{"compound": "RbK2SnSb3", "space_group": "Cm, No. 8", "system": "(010) surface, 8.6 Å thin film", "method": "HISS+SOC", "electron affinity χ [eV]": 3.30}
{"compound": "PbBi2Po4", "space_group": "R-3m", "system": "sheet, 2 layers", "method": "HISS", "electron affinity χ [eV]": 4.47}
{"compound": "Sr2TaN3", "space_group": "C2/c", "system": "(001) surface, 18.7 Å film", "method": "DFT-PBEsol", "electron affinity χ [eV]": 2.20}
{"compound": "SbTeBr", "space_group": "P3m1, No. 156", "system": "atomically thin sheet, number of layers: 1", "method": "DFT (LDA)", "remark": "doubtful", "electron affinity χ [eV]": 4.92}
{"compound": "CaTlSbCl6", "space_group": "P312", "system": "(11-20) surface, 10.5 Å film", "method": "HSEsol", "electron affinity χ [eV]": 3.36}
{"compound": "MgSeO4", "space_group": "I-4", "system": "(100) surface, 8.1 Å film", "method": "DFT-r2SCAN", "electron affinity χ [eV]": 4.35}
{"compound": "Sb3AsSe6", "space_group": "P21/m, No. 11", "system": "atomically thin sheet, 2L", "method": "HSE06+D3", "electron affinity χ [eV]": 4.40}
{"compound": "In3GaPSb3", "space_group": "R3m, No. 160", "system": "(11-20) surface, 11.1 Å thin film", "method": "DFT-PBEsol", "electron affinity χ [eV]": 4.05}
{"compound": "β-copper iodide", "space_group": "P-3m1, No. 164", "system": "atomically thin sheet, 2L", "lab value": "CuI (F-43m): electron affinity = 3 eV", "method": "SCAN", "electron affinity χ [eV]": 2.74}
{"compound": "In2Ga3As2Sb3", "space_group": "Imm2", "system": "(100) surface, 8.6 Å film", "method": "DFT-PBEsol", "electron affinity χ [eV]": 4.16}
{"compound": "KBaHgSb", "space_group": "F-43m, No. 216", "system": "(110) surface, 14.4 Å thin film", "method": "r2SCAN+rVV10", "electron affinity χ [eV]": 2.24}
{"compound": "Ca4ZnO5", "space_group": "I4, No. 79", "system": "(100) surface, 11.0 Å thin film", "method": "DFT-HSE06", "electron affinity χ [eV]": 1.15}
{"compound": "Mg3MoN4", "space_group": "C2/m, No. 12", "system": "(110) surface, 11.2 Å thin film", "method": "TASK", "electron affinity χ [eV]": 1.41}
{"compound": "TeSe2", "system": "Cl-for-Se substitution (Cl_Se) in a sheet, substituted fraction x = 1/24", "method": "HISS", "remark": "doubtful", "electron affinity χ [eV]": 4.74}
{"compound": "CdZn3Se2Te2", "space_group": "P3m1", "system": "(11-20) surface, 10.5 Å film", "method": "DFT (LDA)", "electron affinity χ [eV]": 4.13}
{"compound": "Sr2Sn", "system": "(001)-oriented film, thickness ≈ 10 Å, Ca substituted for the outermost Sr", "method": "DFT-r2SCAN", "electron affinity χ [eV]": 2.40}